DFT results

When triclinic Cu7Na14O28Sn2Ti5 (space group P-1, #2) is calculated with r2SCAN+U, with HSE06's ε∞, the static dielectric constant ε0 is 19.1. When tetragonal Ca2IrLaSr (space group P4/mmm, #123) is calculated with r2SCAN, for the best-conducting or the mean polarisation (remark: above a zero of ε1 at 0.59 eV that is too damped to count), the lowest plasmon excitation energy (polarization-averaged or polarized along the best-conducting direction) is 9.87 eV. When Sn3TaSe2 (space group P63/mmc) is calculated with rev-vdW-DF2, the net spin moment is 0.00 μB per atom. When WRe8C (space group P3m1) is calculated with DFT-r2SCAN, the enthalpy of formation is 0.02 eV atom⁻¹. When tetragonal CuGaPd2 (213) (space group I4/mmm, #139) is calculated with DFT-PBEsol, the γ_surf is 1.70 J m⁻². We ran DFT-r2SCAN on orthorhombic CoFe2Te3 (space group Imm2, #44) and found that its net spin moment is 0.00 μB per atom. We ran DFT-r2SCAN on tetragonal InO4Sb (space group I41md, #109) and found that its rigidity modulus is 74.8 GPa and its E is 198 GPa. We ran DFT-r2SCAN on Ga3Al7Se15 (space group Cc) and found that its rigidity modulus is 23 GPa and its E is 56 GPa. We ran DFT-r2SCAN on MgAlB4 (space group P6/mmm) and found that its cell volume per atom is 8.9 Å^3/atom. When Ti2MnNi3Sb3 (space group Imm2) is calculated with DFT-r2SCAN, the bulk elastic modulus is 128 GPa. When tetragonal As4BrRb3Zn4 (space group P4/mmm, #123) is calculated with DFT-r2SCAN, the electron-phonon resistivity at 300 K is 33.5 uOhm cm. When tetragonal BeCo4SiTi2 (space group I41/amd, #141) is calculated with DFT-r2SCAN, the blueshift of the highest-frequency Raman-active mode under 1% linear compression is 21.8 cm-1.